DFT results

HSE06 run on InBiTe (space group #62), substitutional Sb impurity at the Te site (SbTe), x_Sb = 12.5% finished: calculated occupied-unoccupied gap = 0.000 eV
vdW-DF3-opt1 run on rock-salt ScN (space group Fm-3m), Pd substituting for Sc, 1 in 16 finished: substitutional energy = 6.3 eV
r2SCAN run on Ag2Cu3Al8 (space group #65), neutral Ag-on-Cu antisite defect (AgCu) (14-fold site), 26-atom supercell finished: near-Fermi-level density of states (DOS, window half-width ≈ 0.4 eV) = 0.237 states/eV per atom
PBEsol+D3(BJ) run on SrSbO3 (space group #146) finished: formation enthalpy = -2.1 eV/atom
PBEsol run on RbLaSiC4N8 (space group #82), neutral vacancy on the C sublattice (VC), 30-atom supercell finished: M_tot per cell = 2 μB, maximum atom-resolved spin moment = 0.597 μB
PBEsol run on magnesium aluminum oxide (space group #141), substitutional Te impurity at the Al site (TeAl), 1 out of 8 finished: M_tot per cell = 0.999 μB, maximum atom-resolved spin moment = 0.337 μB
PBEsol run on CrAlB (space group #10) finished: near-Fermi-level density of states (DOS, window half-width ≈ 0.4 eV) = 0.593 states/eV per atom
MACE-MPA-0 (machine-learned potential) run on CrCu8 (space group #139) finished: bulk modulus B0 = 127 GPa